With r²SCAN+rVV10, we obtain for the reaction Hf(NMe2)4 → Hf(NMe2)3* + NMe2* (Hf(NMe2)4 = tetrakis(dimethylamido)hafnium) on bare β-Mo2N(001) (in-plane cell area 1.44 nm²) (remark: its electronic state is in doubt; r2SCAN+rVV10's magnetism here may be an artefact; the saddle may be that of another motion; the slab has a lower form) a Hf-N distance at the transition state (a bond that the reaction breaks) of 3.47 Å and a lower bound on the transition state's imaginary frequency of 145 cm-1.

With r²SCAN+rVV10, we obtain for the reaction HfCp(NMe2)3 → Hf(C5H5)(NMe2)2* + NMe2* (HfCp(NMe2)3 = (cyclopentadienyl)tris(dimethylamido)hafnium) on bare Pt(111) (1.07 nm² cell) (remark: crowded by its periodic images; other bonds change too; the saddle covers only part of the step; the saddle may be that of another motion) a Hf-N distance at the transition state (a bond that the reaction breaks) of 4.36 Å and a lower bound on the transition state's imaginary frequency of 145 cm-1.